First-principles data

Task: estimate the r2SCAN+rVV10 result for ruarsite (RuAsS).
Answer: cell volume per atom 16 Å^3/atom

Task: estimate the PBEsol result for Hf3TiNbN5 (space group Cm, no. 8).
Answer: net spin moment 0.0 μ_B/atom

Task: estimate the r2SCAN+D4 result for Nd2HPO2 (space group Cmcm).
Answer: mass density 5.95 g/cm3 and E_hull (compound itself excluded from the hull) 36 meV atom⁻¹

Q: What does Boltzmann equation in PET-OMat, on a structure that the potential relaxed and DFT didn't give for NiPd4O5 (space group Ama2, no. 40) (temperature: 300)?
A: The mean lattice thermal conductivity κL at 300 K (BTE, machine learning potential) is 42.68 W/(m K), the MLIP-BTE lattice thermal conductivity κL in the best-conducting direction at 300 K is 47.64 W/(m K), the smallest principal value of the MLIP-based BTE lattice thermal conductivity tensor at 300 K is 35.83 W/(m K), the lattice thermal conductivity anisotropy ratio κ_max/κ_min at 300 K (BTE, machine-learned potential) is 1.33, the mean phonon thermal conductivity κph at 300 K for isotopically pure material (Boltzmann transport, machine-learned force field) is 47.26 W/(m K) and the average phonon linewidth-to-frequency ratio at 300 K from the Boltzmann transport equation with a machine-learned interatomic potential is 0.44 %.